| crystal | space group | case | functional | remark | result |
|---|---|---|---|---|---|
| C2 Hf2 Ti1(100) surface | C2/m | 9.5 Å thick film | PBEsol | - | surface energy 2.8 J/m2 |
| N5 Ti4(100) surface | I4/m | 9.9 Å thick film | optB88-vdW | - | work function 3.5 eV |
| Al1 Pd2 Sc4 | R-3m | - | MS-B86bl | - | density of states within about 0.2 eV of the Fermi level 0.766 states/eV per atom |
| GaAlSe3 | - | neutral Al-on-Ga antisite in a sheet, 30-atom cell | r2SCAN | - | height between the outermost atoms 8.678 Å; mean outward shift of the defect site's first shell of neighbours -0.030 Å; largest shift of a host atom 0.053 Å |
| Al3 Cu1 La3 Pd2(10-10) surface | P-62m | 12.5 Å thick film | PBEsol | - | surface energy 1.2 J/m2 |
| TiW4 | I4/m | (110) surface, 19.9 Å film | HSE06 | - | density of states within about 0.2 eV of the Fermi level 0.609 states/eV per atom |
| NiCu3 | - | (001) film, about 13 Å thick ({10-10} on the underlying hexagonal axes), with Ag for the outermost Cu | r2SCAN | - | work function 4.5 eV |
| WMoS3Se | Cm | sheet, 2 layers | EV93 | - | calculated smallest direct gap 1.176 eV |
| Bi1 I2 S2 Sb1 | Pmn21 | two-dimensional (2D) nanosheet, 1L | PET-OMat-S+D3(BJ) (machine-learned potential) | - | energy of formation -0.5 eV/atom |
| K2Na2SSe | P4mm | neutral H interstitial, 24-atom cell | PBEsol+D3(BJ) | - | calculated gap between filled and empty levels 0.405 eV |
| 9R-BaGeO3 | R-3m | - | SevenNet-0 (machine-learned potential) | - | shear modulus (Hill average) 54.83 GPa; Young's modulus (Hill average) 139.7 GPa; elastic constant C11 182.3 GPa; elastic constant C12 69.96 GPa; elastic constant C13 41.98 GPa; elastic constant C33 258.7 GPa |
| F4 O2 Rb2 Te1 | C2/m | - | PBEsol | - | calculated smallest direct gap 3.040 eV |
| Al1 Ga1 In6 N8 | Pm | neutral missing N atom (V_N) (site 1 of 8), 32-atom host supercell | r2SCAN | doubtful: the result may have an error that comes from the set-up or the analysis | mean outward shift of the defect site's first shell of neighbours 0.197 Å |
| Hf2Zr4Pt3AuNi2Al6 | Cm | - | PBEsol | - | density of states within about 0.4 eV of the Fermi level 0.459 states/eV per atom |
| In3 S6 Sc1 | P21/m | Sn-on-Sc substitution (Sn_Sc), 1-in-4 replacement | r2SCAN | - | calculated widest gap near the Fermi level 1.023 eV; calculated gap between filled and empty levels 0.000 eV |
| Sc2AsTe | P63/mmc | (11-20) surface, 5.9 Å film | HSE12 | - | work function 3.7 eV |
| TiNbSn4 | I4/mcm | Hf substituting for Nb, 1 in 4 | PBEsol | - | substitution energy 0.0 eV |
| In1 N7 Sc4 Y2 | R-3m | Hf-on-Sc substitution (Hf_Sc) (site 2 of 2), 1-in-12 replacement | r2SCAN | doubtful | lattice constant c 55.91 Å |
| Cs3GaP2 | P21/c | Hg substituting for Ga (site 1 of 2), 1 in 8 | r2SCAN | doubtful | substitution energy 1.5 eV |
| C1 Nb3 | Pmmn | - | MS0 | - | calculated band gap 0.0 eV |
| Au1 I6 Tl1 | C2/m | - | HSE06 | - | energy of formation -0.3 eV/atom |
| Cu1 Pt2(001) surface | I4/mmm | 5.6 Å thick film | r2SCAN | - | density of states within about 0.2 eV of the Fermi level 1.666 states/eV per atom |
| Cu2 S2 Si1 Te2 Zn1 | Fmm2 | - | N12 | - | calculated band gap 0.3 eV |
| Ti1 V5 W2 | I4/mmm | Sc-on-Ti substitution (Sc_Ti), 1-in-4 replacement | rev-vdW-DF2 | - | density of states within about 0.4 eV of the Fermi level 1.416 states/eV per atom |
| C2 N2 Ti3 V1 | Cm | neutral missing N atom (Va_N) (next to 5 Ti and 1 V), 32-atom host supercell | PBEsol | - | density of states within about 0.4 eV of the Fermi level 0.405 states/eV per atom |
| K1 Li2 O4 V1 | I-42m | - | PBEsol+U | - | mean electron mass 4.65 m_e |
| Pt1 Te1 Y2(11-20) surface | R-3m | 4.1 Å thick film | r2SCAN+D3(BJ) | - | density of states within about 0.2 eV of the Fermi level 0.374 states/eV per atom |
| YIrZn4 | F-43m | neutral Ir vacancy, 24-atom cell | PBEsol | - | calculated gap between filled and empty levels 0.000 eV |
| Br6 Co1 Mg2 | P-31m | - | rev-vdW-DF2 | doubtful: the gap is so narrow that the bands may be inverted | mean electron mass 3.40 m_e |
| F6 Fe1 Tl1 | R-3 | neutral interstitial Li (Li_i), 32-atom supercell, elemental reference states | PBEsol | - | defect formation energy -3.7 eV |
| Ag7 Cu2 | C2/m | neutral missing Ag atom (V_Ag) (site 4 of 4), 27-atom cell, Cu-rich growth conditions | OFR2 | doubtful: it includes the strain energy of another functional's geometry | defect formation energy 1.1 eV |
| In2AlN3 | P63mc | Ga substituting for Al, 1 in 8 | r2SCAN | - | lattice constant a 3.393 Å; lattice constant c 16.69 Å; mean distance from the doped site to its 4 nearest neighbours 2.037 Å; change in volume per atom 0.312 % |